Calculated properties

Task: estimate the r2SCAN+rVV10 result for an unsupported (100) slab of rutile SnO2 (space group P42/mnm) containing 6 cation layers (2×1 cell, 1 × (3 O replaced by 2 N) on each face per 30 Å² cell) (remark: not checked against measurements).
Answer: polar displacement of the cations relative to the anions in the film's middle (in-plane magnitude) 0.034 Å and polar displacement of the cations relative to the anions in the film's middle (out-of-plane magnitude) 0.000 Å